Simulation summary

Compound  System  Method  Remark  Result
hydrogen loss from adsorbed CH3C(CH2)CH3 (CH3C(CH2)CH3* → CH3C(CH)CH3* + H*) on the Mo/Si-terminated (110) slab of tetragonal MoSi2  -  harmonic transition-state theory on optB88-vdW//rev-vdW-DF2  the same calculation in rev-vdW-DF2 missed its lab check on barriers  log10 of the forward rate coefficient in s⁻¹ at 200 °C 8.1; log10 of the forward rate coefficient in s⁻¹ at 300 °C 9.1; log10 of the forward rate coefficient in s⁻¹ at 400 °C 9.7; base-10 logarithm of the per-site reverse rate constant in s⁻¹ at 300 °C and unit coverages 8.7; base-10 logarithm of the reactive sticking coefficient at 300 °C -0.4
cubic diamond (carbon)  lattice vacancy adjacent to an Al substitutional, net spin 1 μB at charge 0 and 2 μB at charge -1  DFT (r2SCAN)  such values missed their lab check  effective phonon energy at charge 0, 0/-1 configuration coordinate 111 meV; relaxation energy in charge state -1, from the equilibrium geometry of charge state 0 0.04 eV; Huang–Rhys S of the final charge state -1 after a vertical transition at the geometry of charge state 0 0.33; effective phonon energy at charge -1, 0/-1 configuration coordinate 114 meV; photoluminescence linewidth at 0 K for recombination of a conduction-band electron with the defect in charge state 0 0.15 eV